Computed values

RuZr₃ in Immm was studied in PBEsol, where its density of states within about 0.2 eV of the Fermi level equals 0.976 states/eV per atom, its mean Fermi velocity equals 3.537 10⁵ m/s, its shear modulus (Hill average) equals 57.86 GPa, its Young's modulus (Hill average) equals 150.3 GPa, its Poisson's ratio (Hill average) equals 0.299 and its longitudinal speed of sound in a polycrystal equals 5.008 km/s.

Within HSE06, AgCuCaBa in Amm2 (remark: doubtful: it includes the strain energy of another functional's geometry) is found to have a formation energy of -0.13 eV/atom.

MoGeP in P4/nmm was studied in HSE06 (remark: without LO-TO splitting), where its highest zone-center phonon equals 362 cm-1.

Within r2SCAN+D3(BJ), ReMo₂SSe₅ in Cm (under biaxial strain of -1.6% in the (001) plane) (remark: without LO-TO splitting) is found to have a highest zone-center phonon of 391 cm-1.